Calculated properties

## trigonal barium tantalum cobalt oxide (BaTaCoO6) (space group P312)
DFT-PBEsol results
K0: 99 GPa

## monoclinic strontium tungsten oxide (Sr2W3O8) (space group C2/m), -3.6% (010) biaxial strain
DFT-PBEsol results
electronic density of states near the Fermi level (within about 0.4 eV): 0.117 states/eV per atom
E_strained − E_unstrained: 33.12 meV per atom
⟨σ∥⟩ (tension positive): -11.08 GPa

## LaInTeSe (space group Pm)
DFT-r2SCAN results
electron effective mass: 0.53 mₑ

## tetragonal potassium tungsten oxide (K4WO5) (space group I4)
DFT-r2SCAN results
theoretical VBM–CBM gap: 3.93 eV

## tetragonal Fe2CoPtNi2 intermetallic (space group P4mm)
DFT-HSE06 results
remark: doubtful: it includes the strain energy of another functional's geometry
heat of formation: -0.17 eV per atom

## monoclinic Ti4Mo3 intermetallic (space group Cm), external pressure of 15 GPa
DFT (LDA) results
electronic density of states near the Fermi level (within about 0.2 eV): 1.124 states/eV per atom

## tetragonal Ni5PdIn2 intermetallic (space group I4/mmm)
DFT-r2SCAN results
average volume per atom: 13.3 Å³/atom

## hexagonal manganese palladium phosphide (MnPdP) (space group P-62m), 120° spin structure
HSE12s results
remark: doubtful: the result may owe much to the strain of another method's geometry
energy relative to the ferromagnetically initialized state: 96.83 meV per Mn atom

## AuInSnTe4 (space group I-4), on the lattice of AgInSnTe4
DFT-HSE06 results
⟨dNN⟩: 2.781 Å
mean distance d_avg of the 4 nearest atoms from the Au site: 2.771 Å

## rhombohedral tantalum gold carbide (Ta2Au2C) (space group R-3m)
r2SCAN+SOC results
theoretical VBM–CBM gap: 0.00 eV

## rhombohedral indium aluminum sulfide (InAlS3) (space group R3c)
MACE-MPA-0 (machine-learned potential) results
C44: 25.19 GPa
VRH Poisson's ratio: 0.327
longitudinal wave speed cL in a polycrystal: 5.554 km/s
polycrystalline transverse sound velocity: 2.818 km/s
θD from the mean sound velocity: 347.3 K

## tetragonal TaFeRh6 intermetallic (space group P4/mmm)
DFT-HSE06 results
theoretical VBM–CBM gap: 0.00 eV

## monoclinic Fe3CoPt2 intermetallic (space group C2/m)
DFT-r2SCAN results
heat of formation: -0.23 eV per atom

## cubic thorium rhodium arsenide (ThRhAs) (space group F-43m)
MACE-MPA-0 (machine-learned potential) results
K0: 137 GPa

## tetragonal Y3Ru2Sn intermetallic (space group P4/mmm)
DFT (LDA) results
heat of formation: -0.48 eV per atom

## monoclinic C18H8N4Te2 (space group C2/m)
rVV10 results
average volume per atom: 11.0 Å³/atom

## tetragonal Cu3Pb intermetallic (space group I4/mmm)
DFT-PBEsol results
average volume per atom: 14.8 Å³/atom

## tetragonal RuAl2 intermetallic (space group I4/mmm), -1.5% (100) biaxial strain
DFT-HSE06 results
E_strained − E_unstrained: 7.259 meV per atom
⟨σ∥⟩ (tension positive): -5.773 GPa

## Zr5FeZn4 (space group P4/mmm)
PBEsol+SOC results
electronic density of states near the Fermi level (within about 0.2 eV): 0.500 states/eV per atom
max. atomic spin moment ms: 0.971 Bohr magnetons
maximum magnitude of the site-projected orbital moment: 0.027 Bohr magnetons

## monoclinic In2 S3 Se3 Zr2 (space group Pm), +1% (001) biaxial strain
DFT-r2SCAN results
electronic density of states near the Fermi level (within about 0.2 eV): 0.546 states/eV per atom
E_strained − E_unstrained: 1.386 meV per atom
⟨σ∥⟩ (tension positive): 0.673 GPa

## trigonal Re2 S5 Te3 W2 (space group P3m1), -1% (0001) biaxial strain
HSE06+D3(BJ) results
theoretical VBM–CBM gap: 0.00 eV

## CoIr2Pd3 (space group R32)
SevenNet-0 (machine-learned potential) results
C44: 45.31 GPa
VRH Poisson's ratio: 0.383
longitudinal wave speed cL in a polycrystal: 4.416 km/s
polycrystalline transverse sound velocity: 1.921 km/s
θD from the mean sound velocity: 266.2 K

## trigonal tungsten vanadium tin sulfide (W2VSnS8) (space group P3m1)
rev-vdW-DF2 results
a: 3.351 Å
lattice parameter c: 23.49 Å
mass density: 5.768 g/cm3
⟨dNN⟩: 2.446 Å

## triclinic lanthanum palladium platinum silicide (La4PdPt3Si4) (space group P1), ordered, space group P1
DFT-PBEsol results
electronic density of states near the Fermi level (within about 0.4 eV): 0.668 states/eV per atom
relative energy E_rel (reference: C2 ordering): 0.175 meV per atom